formula; symmetry; theory; remark; result; lab value
BaSeF6; R-3m; r2SCAN meta-GGA; -; "electrons per atom (filled shells, Ba 5p) 6.0; band centre from the valence band top (filled shells, Ba 5p) -11.46 eV; electrons per atom (filled shells, Se 4p) 1.6; band centre from the valence band top (filled shells, Se 4p) -6.69 eV; electrons per atom (filled shells, F 2p) 5.5; band centre from the valence band top (filled shells, F 2p) -3.72 eV"; -
Ca8As5Se; I-4; r2SCAN+rVV10; -; bulk modulus 50 GPa; -
Rb3AuGe4; Pmmn; r2SCAN meta-GGA; -; "mean Bader basin volume (Rb) 31.7 Å³; mean Bader basin volume (Au) 31.4 Å³; mean Bader basin volume (Ge) 35.0 Å³"; -
BaSbO(BO3); Pnma; r2SCAN meta-GGA; -; "field gradient Vzz (Ba) 4.74 ×10²¹ V/m²; field gradient's asymmetry (Ba) 0.08; quadrupole coupling size (Ba) 27.0 MHz; highest NQR line (Ba) 13.5 MHz; field gradient Vzz (Sb) -48.9 ×10²¹ V/m²; field gradient's asymmetry (Sb) 0.35"; -
Ta8Nb2Al; P-1; r2SCAN meta-GGA; -; "states at the Fermi level per eV per atom of its element (Ta 5d) 1.03; states at the Fermi level per eV per atom of its element (Nb 4d) 0.92; states at the Fermi level per eV per atom of its element (Al 3p) 0.21"; -
NiCrSbO6; P4_2nm; r2SCAN+U; -; "mean Bader charge (Ni) 1.44 e; mean Bader charge (Cr) 2.21 e; mean Bader charge (Sb) 3.09 e; mean Bader charge (O) -1.12 e"; -
TaB2; I4_1/amd; r2SCAN meta-GGA; -; "states at Fermi level with spin-orbit coupling 0.30 per eV per atom; cohesive energy with spin-orbit coupling 7.29 eV/atom"; TaB2 (P6/mmm): cohesive energy = 502.9 kcal/mol, or 7.269 eV per atom (derived from formation enthalpy at 298 K)
MgPtO3; R3c; r2SCAN + spin-orbit coupling; -; "valence spin splitting 150 meV; conduction spin splitting 36 meV; conduction spin splitting coefficient α 0.36 eV Å"; -
CsNdGeI6; P312; r2SCAN+rVV10; -; "nearest neighbours (Ge–I) 3.00 Å; nearest neighbours (Nd–I) 3.12 Å; nearest neighbours (Cs–I) 3.75 Å"; -
La2ScVO6; P2_1/c; r2SCAN+U; -; "mean Bader basin volume (La) 17.8 Å³; mean Bader basin volume (Sc) 8.0 Å³; mean Bader basin volume (V) 7.8 Å³; mean Bader basin volume (O) 12.7 Å³"; -
BaIn5; P6/mmm; r2SCAN meta-GGA; -; states at the Fermi level 0.52 per eV per atom; -
Ca8AgZn2; C2/m; r2SCAN meta-GGA; -; "field gradient Vzz (Ag) 3.17 ×10²¹ V/m²; field gradient's asymmetry (Ag) 0.65; field gradient Vzz (Zn) -2.95 ×10²¹ V/m²; field gradient's asymmetry (Zn) 0.28; quadrupole coupling size (Zn) 8.71 MHz; highest NQR line (Zn) 2.57 MHz"; -
tarbuttite (Zn2(PO4)(OH)); -; r2SCAN meta-GGA; -; "electrons per atom (filled shells, O 2p) 5.2; band centre from the valence band top (filled shells, O 2p) -3.18 eV"; -
HfNb3C4; Cmmm; r2SCAN meta-GGA; -; volume 11.5 Å³ per atom; -
CaMg2Rh; Pnma; r2SCAN meta-GGA; -; "width of hyperbolic range 0.00 eV; mean interband ε2 from 800 to 2500 nm 37"; -
GdO(IO3); Pca2_1; r2SCAN+rVV10; -; "theoretical least direct gap 3.15 eV; theoretical band gap with spin-orbit coupling 2.92 eV"; -
Tl3Cu2ZnF9; P-3m1; HSE06 hybrid DFT; -; sizes of the largest moments within atomic spheres (Cu) 0.86 μB; -
GdPtGe2; Immm; r2SCAN meta-GGA; metallic, and in good metals electrons carry most of the heat; "bulk over shear modulus 1.99; longitudinal sound speed 4.37 km/s; transverse sound speed 2.39 km/s; mean sound speed 2.67 km/s; Debye temperature 295 K; minimum lattice thermal conductivity 0.70 W/(m K)"; -
Sr8Ni; Fm-3m; r2SCAN meta-GGA; -; "shear modulus 7.1 GPa; Young's modulus 17.9 GPa; Poisson ratio 0.27; density 2.80 g/cm³; hydrostatic bulk modulus 13.0 GPa; universal anisotropy index 1.9"; -
SrZr2Pt2; I4/mmm; r2SCAN meta-GGA; -; "electrons per atom (filled shells, Zr 4d) 3.2; band centre from the Fermi level (filled shells, Zr 4d) -2.50 eV; electrons per atom (filled shells, Pt 5d) 8.9; band centre from the Fermi level (filled shells, Pt 5d) -4.26 eV"; -
Cs3Ca2F7; I4/mmm; r2SCAN meta-GGA; -; theoretical least direct gap 7.30 eV; -
YGaGe; I4_1md; r2SCAN meta-GGA; -; density 6.22 g/cm³; -
NaH3As2O7; C2/m; r2SCAN meta-GGA; -; mean electron effective mass 0.55 electron masses; -
Mg2Co2Ga; P4/mbm; r2SCAN meta-GGA; -; "largest spin moment within a sphere 1.41 μB; best other order less best altermagnet -109 meV per magnetic atom"; -
RbLuSe2; P6_3/mmc; r2SCAN+rVV10; -; hole mass (in the ab plane) 0.52 m_e; -
Nb5Ge; Cmmm; r2SCAN meta-GGA; -; "plasma frequency 3.69 eV; rms Fermi velocity 3.62 ×10⁵ m/s; resistivity times mean free path 14.0 ×10⁻¹⁶ Ω m²; lowest plasma frequency 3.18 eV; highest plasma frequency 4.38 eV; resistivity times mean free path along best axis 10.6 ×10⁻¹⁶ Ω m²"; -
Fr2V3O8; P4bm; r2SCAN+U; -; "electron mass (in the ab plane) 8.1 m_e; electron mass (along c) 21 m_e"; -
RbLiPaSe3; Cmcm; r2SCAN+rVV10; -; volume 28.6 Å³ per atom; -
Ca2La2Ru; P4/mmm; r2SCAN meta-GGA; -; "states at the Fermi level per eV per atom of its element (Ca 3d) 0.39; states at the Fermi level per eV per atom of its element (La 5d) 0.93; states at the Fermi level per eV per atom of its element (La 4f) 0.067; states at the Fermi level per eV per atom of its element (Ru 4d) 0.20"; -
Cu2V3Sb(PO4)6; P1; r2SCAN+U; -; "states at the Fermi level per eV per atom of its element (Cu 3d) 1.85; states at the Fermi level per eV per atom of its element (V 3d) 1.31; states at the Fermi level per eV per atom of its element (Sb 5s) 0.005; states at the Fermi level per eV per atom of its element (Sb 5p) 0.002; states at the Fermi level per eV per atom of its element (P 3p) 0.016; states at the Fermi level per eV per atom of its element (O 2p) 0.085"; -
FePd12Sn3; P4/mmm; r2SCAN meta-GGA; -; "mean Bader charge (Fe) 0.86 e; mean Bader charge (Pd) -0.29 e; mean Bader charge (Sn) 0.87 e"; -
SrLaAuSe3; Cmcm; r2SCAN+rVV10; -; "gap slope with pressure 18.7 meV/GPa; theoretical gap slope with log volume -0.93 eV; theoretical least direct gap slope with log volume -0.93 eV; hydrostatic bulk modulus 49.7 GPa"; -